Computed values

Task: estimate the r2SCAN result for C1 Hf1 N2 V2 [I4mm].
Answer: computed band gap 0.0 eV

Task: estimate the HSE06 result for In1 Ni1 Sn1 [F4̄3m].
Answer: bulk modulus 94 GPa

Q: What does r2SCAN give for CsTaF₆ (cesium hexafluorotantalate) [Fm3̄m]?
A: The lowest zone-center optical phonon frequency (negative if imaginary) is 13.24 1/cm, the average high-frequency dielectric constant is 1.653, the zero-frequency electronic refractive index (directional average) is 1.286 and the birefringence Δn (ne − no) is 0.000.

Task: estimate the LDA result for O1-NiO2 [P-3m1] (+2.4% shear strain between [1-100] and [0001]) (remark: doubtful: it relaxed to a cell whose proportions differ from the given one's by over 8%).
Answer: E_strain 0.221 meV/atom and σ_shear 0.273 GPa

Q: What does r2SCAN give for Ag1 Mg1 Y2 [Fm3̄m]?
A: The electron-phonon coupling strength λ is 0.573 and the electron MFP at 300 K is 3.146 nm.

Task: estimate the r2SCAN-L result for ZrIn2Ga [I4/mmm].
Answer: volume per atom 21 Å3/atom

Task: estimate the r2SCAN result for Ag1 Au1 [R3̄m].
Answer: isotropic aggregate VS 1.361 km/s and θD from the mean sound velocity 177.0 K

Q: What does r2SCAN give for Rb2MoH4Br2 [I4/mmm] (remark: without LO-TO splitting)?
A: The top zone-centre optical mode is 1656 1/cm.

Q: What does optB88-vdW give for PtTe2 [Pnnm]?
A: The N(E) within ~0.2 eV of EF is 0.698 states/eV per atom.

Task: estimate the r2SCAN result for SnSi5C4Ge2 [P3m1].
Answer: volume per atom 14 Å3/atom

Q: What does r2SCAN give for Cs1 H4 K3 [I4/mmm] (at 1.5 GPa) (remark: without LO-TO splitting)?
A: The top zone-centre optical mode is 785 1/cm.

Q: What does r2SCAN give for Br1 Mg2 N1 [R3̄m] (remark: without LO-TO splitting)?
A: The top zone-centre optical mode is 449 1/cm.